First-principles data

Compound & Case & Functional & Remark & Absolute IR intensity A per cell (E-field perpendicular to the surface) [km/mol] \\
\hline
hydroxylated monoclinic ZrO2(-111), with 4.5 bridging OH per nm² & band of the Hf-O stretch of O bonded to Hf and three Zr (mixed with the Zr-O stretch of O bonded to Hf and three Zr; Zr-O stretch of O bonded to Hf and Zr; one mode per cell) at the reacting site before the step O-H* + O-HfCl3* → (O)2HfCl2* + HCl (earlier: HfCl4 binds at O-H and loses Cl as HCl), 1.3 nm² cell & PBEsol & not checked against measurements; less sure, as it couples to atoms that were held & 50 \\